Calculated properties

* Sr$_{3}$Ca$_{3}$Pt$_{3}$Ag$_{2}$Au in C2, No. 5, -1.2% equibiaxial strain in (100): N12 density of states within about 0.4 eV of the Fermi energy 0.419 states/eV per atom, energy relative to the unstrained structure 2.649 meV atom⁻¹, mean in-plane normal stress in the tension-positive convention -1.286 GPa